First-principles data

| compound | case | functional | remark | singlet–triplet gap (ES − ET) [kJ mol⁻¹] |
|---|---|---|---|---|
| gaseous Mo(CH3O)3Cl | - | PBE0-D3(BJ)//ωB97X-D3(BJ) | the singlet is spin-contaminated, so the true gap may be twice this | 37.1 |
| gaseous Ru(CH3C(O)CHC(CH2)O)(acac)2 | acac: acetylacetonate | ωB97M-V//ωB97X-D3(BJ) | the singlet is spin-contaminated, so the true gap may be twice this | 2.7 |
| gaseous Mo(CH3O)I3 | - | PBE0-D3(BJ)//ωB97X-D3(BJ) | the singlet is spin-contaminated, so the true gap may be twice this | 32.2 |
| gaseous Ir(OOH)Cl2 | - | PBE0-D3(BJ)//ωB97X-D3(BJ) | a ground state's spin is unsure; strong spin-orbit coupling is left out | -6.2 |